* Σ33 (714)[11-2] symmetric tilt grain boundary in bcc Nb: r2SCAN (remark: this method missed its lab check) grain boundary energy per unit area 1.267 J/m2, areal excess volume 0.19 Å